First-principles data

formula	system	functional	remark	result
reaction Sc(MeCp)3* → Sc(cyclo[C(CH2)CHCHCHCH])(MeCp)2* + H* on Al/Sc-terminated Al3Sc(111) precovered with 6.9 H per nm²	slab area 2.03 × 10⁻¹⁴ cm² per cell	r2SCAN+rVV10//rev-vdW-DF2	the same calculation in rev-vdW-DF2 missed its lab check on clean surfaces' barriers; the barrier may be too high, as the path starts above the reactants' lowest state; the search may have missed a lower arrangement of the layer; any barrier to entering the layer is left out	energy of the activated complex relative to the reactant in the gas phase 0.24 eV
reaction Cu(hfac)(cod)* → Cu(cyclo[CCH2CH2CHCHCH2CH2CH])(hfac)* + H* on Al-terminated θ-CuAl2(001) precovered with 21.9 Cu per nm²	1.83 nm² cell, cod: 1,5-cyclooctadiene, hfac: hexafluoroacetylacetonate	RPBE//rev-vdW-DF2	the surface itself rearranges; counts from the reactant's rearranged layer; the layer is metastable	energy of the activated complex relative to the reactant in the gas phase 1.25 eV
reaction (CH3)2NNH2* → N(CH3)2* + NH2* on Ir(111) precovered with 2.5 Me-amd per nm²	1.61 nm² cell, Me-amd: N,N'-dimethylacetamidinate	RPBE//rev-vdW-DF2	any barrier to entering the layer is left out	energy of the activated complex relative to the reactant in the gas phase 1.19 eV
splitting of surface-bound WOCl4 into adsorbed WOCl3 and one chlorine adatom on the silicon-terminated (112) face of tetragonal WSi2 precovered with 12.1 oxygen atoms per square nanometer	slab area 1.24 × 10⁻¹⁴ cm² per cell	RPBE//rev-vdW-DF2	the barrier may be far too high, as the path may not begin at the reactant's lowest pose; the surface itself rearranges; the layer rearranges into a higher form than its reference, and a lower one may exist; may include a further rebuilding of the surface; a lower path, on which other bonds change too, may exist	energy of the activated complex relative to the reactant in the gas phase 2.28 eV
the reaction Ru(Me-amd)2(CO)2* → Ru(Me-amd)(CO)2* + Me-amd* on Ru(0001) precovered with 5.0 CH3 per nm²	1.59 nm² cell, Me-amd: N,N'-dimethylacetamidinate	r2SCAN+rVV10//rev-vdW-DF2	the same calculation in rev-vdW-DF2 missed its lab check on clean surfaces' barriers; any barrier to entering the layer is left out; DFT didn't follow the whole path	energy of the activated complex relative to the reactant in the gas phase -2.07 eV
reaction Ti(CH3CH(CH3)O)4* → Ti(CH3CH(CH3)O)3(CH3C(CH3)O)* + H* on Si-terminated C54-TiSi2(111) precovered with 4.4 I per nm²	slab area 1.82 × 10⁻¹⁴ cm² per cell	RPBE//rev-vdW-DF2	-	energy of the activated complex relative to the reactant in the gas phase 2.74 eV
the reaction (CH3)3CNH2* → CH3C(CH2)(CH3)NH2* + H* on Rh(111) precovered with 1.3 hfac per nm²	1.57 nm² cell, hfac: hexafluoroacetylacetonate	RPBE//rev-vdW-DF2	any barrier to entering the layer is left out	energy of the activated complex relative to the reactant in the gas phase 0.42 eV
elementary step SiH3N(CH3)2* → N(CH3)2* + SiH3* over the Si termination of Mo3Si(110) in the presence of preadsorbed oxygen (16.3 atoms/nm²)	slab area 1.35 × 10⁻¹⁴ cm² per cell	r2SCAN+rVV10//rev-vdW-DF2	the same calculation in rev-vdW-DF2 missed its lab check on clean surfaces' barriers; the barrier may be too high, as the path starts above the reactants' lowest state; the surface itself rearranges; counts from the reactant's rearranged layer; the top may be too high, as its layer is in a higher form than the reactant's; the search may have missed a lower arrangement of the layer; may include a further rebuilding of the surface; any barrier to entering the layer is left out	energy of the activated complex relative to the reactant in the gas phase 0.07 eV
ligand-release step Mo((CH3)3CN)2(N(CH3)2)2_ads → Mo((CH3)3CN)2(N(CH3)2)_ads + N(CH3)2_ads on B-precovered Mo(321) (16.2 B per nm²)	slab area 1.67 × 10⁻¹⁴ cm² per cell	rev-vdW-DF2	this method missed its lab check on clean surfaces' barriers	energy of the activated complex relative to the reactant in the gas phase -4.01 eV; difference in gas-referenced transition-state energy between the covered and clean surfaces (covered − clean) 0.42 eV
elementary step Ta(CH3)3Cl2* → Ta(CH2)(CH3)2Cl2* + H* on the Si termination of TaSi2(10-12) at 6.5 nm⁻² I precoverage	slab area 1.53 × 10⁻¹⁴ cm² per cell	optB88-vdW//rev-vdW-DF2	the same calculation in rev-vdW-DF2 missed its lab check on clean surfaces' barriers; the surface itself rearranges; the layer rearranges into a higher form than its reference, and a lower one may exist; the search may have missed a lower arrangement of the layer	energy of the activated complex relative to the reactant in the gas phase 1.83 eV
the reaction SiH2I2* → SiHI2* + H* on Ru/Si-terminated CsCl-type RuSi(110) precovered with 7.2 Cl per nm²	0.97 nm² cell	r2SCAN+rVV10//rev-vdW-DF2	the same calculation in rev-vdW-DF2 missed its lab check on clean surfaces' barriers; the surface itself rearranges; the layer rearranges into a higher form than its reference, and a lower one may exist; any barrier to entering the layer is left out	energy of the activated complex relative to the reactant in the gas phase 0.19 eV
cleavage of SiH3CH3* into SiH2CH3* + H* on a NiSi2(111) slab terminated by Si and pre-covered by 5.2 CH2CHCH2 per nm²	slab area 1.15 × 10⁻¹⁴ cm² per cell	RPBE//rev-vdW-DF2	the layer has a lower arrangement that the search missed; the surface itself rearranges; the search may have missed a lower arrangement of the layer	energy of the activated complex relative to the reactant in the gas phase 2.32 eV; difference in gas-referenced transition-state energy between the covered and clean surfaces (covered − clean) 1.30 eV
elementary step Nb(CH3)3Cl2* → Nb(CH3)2Cl2* + CH3* over the Si termination of NbSi2(10-12) in the presence of preadsorbed hydrogen (9.8 atoms/nm²)	slab area 1.53 × 10⁻¹⁴ cm² per cell	RPBE//rev-vdW-DF2	the layer rearranges into a higher form than its reference, and a lower one may exist	energy of the activated complex relative to the reactant in the gas phase 1.31 eV; difference in gas-referenced transition-state energy between the covered and clean surfaces (covered − clean) 0.75 eV
reaction RhCl(CO)2* → Rh(CO)2* + Cl* on Si-terminated MnP-type RhSi(011) (axes b < a < c) precovered with 7.6 I per nm²	slab area 1.58 × 10⁻¹⁴ cm² per cell	rev-vdW-DF2	this method missed its lab check on clean surfaces' barriers; any barrier to entering the layer is left out; the saddle is mainly another motion than the bond's breaking	energy of the activated complex relative to the reactant in the gas phase -0.23 eV
reaction Ru(chd)(CO)3* → Ru(chd)(CO)2* + CO* on Al-terminated RuAl(100) precovered with 1.2 chd per nm²	1.61 nm² cell, chd: 1,3-cyclohexadiene	rev-vdW-DF2	this method missed its lab check on clean surfaces' barriers; the saddle has no imaginary mode on a rigid slab; any barrier to entering the layer is left out; DFT didn't follow the whole path	energy of the activated complex relative to the reactant in the gas phase -0.43 eV
reaction Ni(EtCp)2* → Ni(EtCp)* + (EtCp)* on Ni/Si-terminated NiSi(111) precovered with 2.6 N(CH3)2 per nm²	slab area 1.54 × 10⁻¹⁴ cm² per cell	rev-vdW-DF2	this method missed its lab check on clean surfaces' barriers; a lower path may have been missed; any barrier to entering the layer is left out; only an estimate, as no saddle converged	energy of the activated complex relative to the reactant in the gas phase -0.16 eV